First-principles data

We ran rev-vdW-DF2 on Sn2S3 in P-3m1 and found that its magnetization M is 0.00 μB per atom.
When Cd₂ZnSe₃ in No. 44 is calculated with r2SCAN, the magnetization M is 0.00 μB per atom.
When Hf₂ZrO in No. 9 is calculated with r2SCAN, the magnetization M is 0.00 μB per atom.
When Mg₁₆CdAl₁₂ in No. 217 is calculated with r2SCAN, the magnetization M is 0.00 μB per atom.
We ran r2SCAN+U on LuV₂O₆ in No. 2 and found that its magnetization M is 0.00 μB per atom.
When MgSbO3 in R3 is calculated with r2SCAN, the magnetization M is 0.00 μB per atom.
In experiments on Tm (phase not stated), the saturation moment per atom is 7.14 μB (single crystal, 0 K, low-temperature saturation in applied field). We ran r2SCAN on Tm (thulium) in No. 166 (remark: 4f moments left out) and found that its magnetization M is 0.00 μB per atom.
When HfGeS₃ in No. 62 is calculated with r2SCAN+rVV10, the magnetization M is 0.00 μB per atom.
When SrHfS₃ (strontium hafnium sulfide) in No. 62 is calculated with HSE06+D3, the magnetization M is 0.00 μB per atom.
When La₂Pt₃Si in No. 11 is calculated with r2SCAN, the magnetization M is 0.00 μB per atom.
We ran r2SCAN on BiIn4Te3 in I4/mmm and found that its magnetization M is 0.00 μB per atom.
We ran r2SCAN on Sr₂NiIr₂ in No. 71 and found that its magnetization M is 0.00 μB per atom.
When Sr₂Ni in No. 12 is calculated with r2SCAN (remark: the magnetic order is undecided), the magnetization M is 0.09 μB per atom.
We ran r2SCAN on Ru3Ir in P63/mmc and found that its magnetization M is 0.00 μB per atom.
We ran r2SCAN on GeV₄Se₈ in No. 119 and found that its magnetization M is 0.59 μB per atom.
We ran r2SCAN+rVV10 on Cd(H2PO2)2 in C2/c and found that its magnetization M is 0.00 μB per atom.
We ran optB86b-vdW on 1T-MoS2 in P-3m1 and found that its magnetization M is 0.00 μB per atom.
We ran optB86b-vdW on CdCN2 in R-3m and found that its magnetization M is 0.00 μB per atom.
When MnP₂O₆ (manganese(II) metaphosphate) in No. 15 is calculated with r2SCAN+U, the magnetization M is 0.00 μB per atom.
When Zn₂HfO₄ in No. 12 is calculated with r2SCAN0, the magnetization M is 0.00 μB per atom.
When CaTi₂S₄ in No. 2 is calculated with r2SCAN, the magnetization M is 0.00 μB per atom.
We ran HSE06 on Zn₄Se₃S in No. 215 and found that its magnetization M is 0.00 μB per atom.
When clinopyroxene manganese metagermanate is calculated with r2SCAN+U, the magnetization M is 0.00 μB per atom.
We ran PBE0 on K₂Cd₂Si₂O₇ in No. 162 and found that its magnetization M is 0.00 μB per atom.